| compound | space group | method | atomic volume [Å^3/atom] |
|---|---|---|---|
| Sr3CaZr4O12 | No. 111 | DFT (PBEsol) | 13.6 |